When BiCrO3 [R3c] (wavelength: 193) is calculated with HSE06 with independent particles, the HSE06 absorption coefficient at 193 nm is 91.22 per μm, the HSE06 high-frequency dielectric constant in the independent-particle approximation is 5.71 and the Abbe number νd calculated with HSE06 bands is 20.3. We ran HSE06 on AlB₂GaO₆ [P2/c] and found that its computed direct band gap is 6.18 eV. We ran r2SCAN on Al₉Lu₂Rh₃ [Cmcm] and found that its mass per unit volume is 6.62 g/cm³, its E_compound − E_competing phases is -86 meV atom⁻¹, its E_coh per atom is 4.96 eV atom⁻¹ and its total DOS at the Fermi energy is 0.31 per eV per atom. When BeCo₃Si₄ [R3̄m] is calculated with r2SCAN, the r2SCAN logarithmically averaged phonon energy ħω_log is 27.0 meV, the clean-limit coherence length (r2SCAN) is 1288 nm and the λ⟨ω²⟩ (r2SCAN) is 433 meV².